{"formula": "Y2TaAsO8", "sg": "Cm", "case": "-3% biaxial strain in the (100) plane, other dimensions held", "xc": "r²SCAN", "calculated smallest direct gap [eV]": 4.061}
{"formula": "face-centered cubic Ir", "xc": "revTPSS", "density of states within about 0.2 eV of the Fermi level [states/eV per atom]": 0.888, "mean Fermi velocity [10⁵ m/s]": 8.047}
{"formula": "AuCu3-type Pb3La", "xc": "GGA-PBEsol", "density of states within about 0.2 eV of the Fermi level [states/eV per atom]": 0.610}
{"formula": "orthorhombic HfTi2CN2", "sg": "Immm, orthorhombic", "xc": "GGA-PBEsol", "lattice constant a [Å]": 3.066, "lattice constant b [Å]": 4.391, "lattice constant c [Å]": 9.170, "density [g/cm³]": 8.454, "mean distance to the nearest neighbour [Å]": 2.157, "shortest distance from N to its first shell of neighbours [Å]": 2.156}
{"formula": "rhombohedral NbVCN", "sg": "R3m, rhombohedral", "xc": "GGA-PBEsol", "resistivity times mean free path, ρλ (in the basal plane) [10⁻¹⁶ Ω m²]": 7.752, "resistivity times mean free path, ρλ (along c) [10⁻¹⁶ Ω m²]": 14.69}
{"formula": "B1 LiH", "case": "-3.6% biaxial strain in the (111) plane", "measured": "unstrained LiH (Fm-3m): a = 4.1 Å; unstrained LiH (cubic, Fm-3m): density 0.78 g/cm³ (298 K)", "xc": "GGA-PBEsol", "lattice constant a [Å]": 3.890, "density [g/cm³]": 0.898, "mean distance to the nearest neighbour [Å]": 1.945, "shortest distance from H to its first shell of neighbours [Å]": 1.945, "longest distance from H to its first shell of neighbours [Å]": 1.945, "strain normal to the (111) plane [%]": 0.319}
{"formula": "trigonal Zn2SSe", "sg": "P3m1, trigonal", "case": "+2% biaxial strain in the (0001) plane, other dimensions held", "xc": "LDA", "energy relative to the unstrained cell [meV/atom]": 8.627, "mean in-plane stress, positive in tension [GPa]": 3.207}
{"formula": "NASICON-type Ti4CaP6O24", "case": "+2.25% uniaxial strain along [0001], other dimensions held", "xc": "GGA-PBEsol", "mean distance to the nearest neighbour [Å]": 1.607, "shortest distance from Ca to its first shell of neighbours [Å]": 2.462, "longest distance from Ca to its first shell of neighbours [Å]": 2.462}
{"formula": "rhombohedral AlInO3", "sg": "R3m, rhombohedral", "xc": "SevenNet-l3i5+D3(BJ) (machine-learned potential)", "shear modulus (Hill average) [GPa]": 82.30, "Young's modulus (Hill average) [GPa]": 215.0, "elastic constant C11 [GPa]": 286.4, "elastic constant C12 [GPa]": 154.8, "elastic constant C13 [GPa]": 119.7, "elastic constant C33 [GPa]": 303.6}
{"formula": "rhombohedral SnPbY2O6", "sg": "R-3, rhombohedral", "xc": "LDA", "calculated band gap [eV]": 3.06}
{"formula": "In3GaSe4", "sg": "I422", "xc": "PET-MAD-S 1.6 (machine-learned potential)", "volume [Å³/atom]": 27.2}
{"formula": "tetragonal IrLaSi3", "sg": "I4mm, tetragonal", "case": "-2% biaxial strain in the (001) plane", "measured": "unstrained IrLaSi3 (BaNiSn3 type, I4mm): a = 4.278, c = 9.831 Å (powder x-ray diffraction)", "xc": "r²SCAN", "lattice constant a [Å]": 4.201, "lattice constant c [Å]": 10.01, "density [g/cm³]": 7.804, "mean distance to the nearest neighbour [Å]": 2.521, "shortest distance from Ir to its first shell of neighbours [Å]": 2.374, "longest distance from Ir to its first shell of neighbours [Å]": 2.394}
{"formula": "CdZn4S5", "sg": "I-4m2", "xc": "r²SCAN", "remark": "doubtful: it includes the strain energy of another functional's geometry", "formation energy [eV/atom]": -0.93}
{"formula": "Pt2CoNi2Al5", "sg": "C2/m", "case": "+1.6% uniaxial strain along [010]", "xc": "WC", "density of states within about 0.2 eV of the Fermi level [states/eV per atom]": 0.431}
{"formula": "CrNbTe4", "sg": "P2/m", "xc": "rev-vdW-DF2", "calculated band gap [eV]": 0.00}
{"formula": "rock-salt MgSe", "measured": "electronic permittivity 5.95 (rock-salt), refractive index 2.44 (rock salt, at 589 nm)", "xc": "GGA-PBEsol", "mean electronic relative permittivity": 6.634, "long-wavelength refractive index (mean over directions)": 2.576, "birefringence (extraordinary less ordinary index)": 0.000}
{"formula": "orthorhombic Hf2AlLiO6", "sg": "Pmm2, orthorhombic", "xc": "PW91", "calculated band gap [eV]": 2.20}
{"formula": "trigonal YAlO3", "sg": "P3m1, trigonal", "xc": "LDA", "elastic Debye temperature [K]": 381.8}
{"formula": "cubic Fe4ScGd", "sg": "F-43m, cubic", "case": "at 6 GPa", "xc": "GGA-PBEsol", "remark": "not the ground state", "magnetic moment [μB/atom]": 2.04}
{"formula": "TiVO4", "sg": "I-4m2", "case": "started as F222", "xc": "HSE06", "calculated band gap [eV]": 0.00}
{"formula": "Ga2B3N3P2", "sg": "Cm", "case": "on the lattice of Al2B3N3P2", "xc": "r²SCAN", "electron effective mass [m_e]": 0.41}
{"formula": "orthorhombic GaIn4As5", "sg": "Imm2, orthorhombic", "xc": "GGA-PBEsol", "formation energy [eV/atom]": -0.21}
{"formula": "trigonal MoWSe2Te2", "sg": "P3m1, trigonal", "case": "-2% biaxial strain in the (0001) plane", "xc": "optB88-vdW", "energy relative to the unstrained cell [meV/atom]": 10.96, "mean in-plane stress, positive in tension [GPa]": -3.681}
{"formula": "Cd8S3Se5", "sg": "R3m", "xc": "LDA", "volume [Å³/atom]": 25.6}
{"formula": "trigonal Cd2BaP2", "sg": "P-3m1, trigonal", "case": "-0.8% biaxial strain in the (0001) plane", "xc": "PET-OMat-S (machine-learned potential)", "volume [Å³/atom]": 26.0}
{"formula": "tetragonal Ni9LaGe4", "sg": "I4/mcm, tetragonal", "xc": "GGA-PBE", "volume [Å³/atom]": 13.4}
{"formula": "orthorhombic NiLi2Na3O4", "sg": "Pmn21, orthorhombic", "xc": "PBE+U", "volume [Å³/atom]": 12.3}
{"formula": "trigonal Sr3P2As4Cl4", "sg": "P3m1, trigonal", "xc": "r²SCAN+rVV10", "remark": "doubtful: it includes the strain energy of another functional's geometry", "formation energy [eV/atom]": -0.97}
{"formula": "WVSe4", "sg": "P-6m2", "case": "-2.25% uniaxial strain along [1-100]", "xc": "vdW-DF-cx", "density of states within about 0.2 eV of the Fermi level [states/eV per atom]": 0.257, "spin polarisation near the Fermi level [%]": -26.35, "largest spin moment on one atom [μB]": 0.935}
{"formula": "RuCoSi2", "sg": "P21", "case": "-3% biaxial strain in the (001) plane", "xc": "PET-OMat-S (machine-learned potential)", "energy relative to the unstrained cell [meV/atom]": 22.32, "mean in-plane stress, positive in tension [GPa]": -10.26}
{"formula": "monoclinic Zr3SiO8", "sg": "P2/m, monoclinic", "case": "at 10 GPa", "xc": "r²SCAN", "hole mass (harmonic mean over directions) [m_e]": 2.174}
{"formula": "Lu2Pd2Pb", "sg": "P4/mbm", "xc": "LDA", "density of states within about 0.2 eV of the Fermi level [states/eV per atom]": 0.536}